dried amorphous SiO₂ surface with strained, exposed Si and a free OH density of 1.4 nm⁻², O atom (in CH3O3S; bonded to S; one of 2 alike) of reacted MeSO3H (split into CH3O3S (on Si) and H (on O)), coverage 0.69 per nm² | r2SCAN on r2SCAN+rVV10 geometries (remark: one small patch, and a learned potential made the glass; the surface is metastable, as it has a lower form; other products may be lower) | Bader charge of O (ground state) -1.31 e | Bader charge of O (with the core hole, counting its charge) -0.72 e | adsorbate's gain of Bader electrons with the core hole (which overstates the charge transfer) 0.08 | range of the initial-state O 1s shifts over the like atoms (highest less lowest) 0.13 eV